{"formula": "Ca2La2NiTi2N6", "sg": "I4/mmm, tetragonal", "case": "double counting: fixed, bands: pbesol, kelvin: 600", "xc": "PBEsol+DMFT at 600 K with a fixed double counting", "proportion of states on the magnetic ions at the poorer edge of the DMFT band gap, defined as 0 if the gap is absent or set by a broad band [%]": 0.00}
{"formula": "MgZn2Be2Te5", "sg": "P2221, orthorhombic", "xc": "r2SCAN+rVV10", "cell volume per atom [Å³ per atom]": 26.6}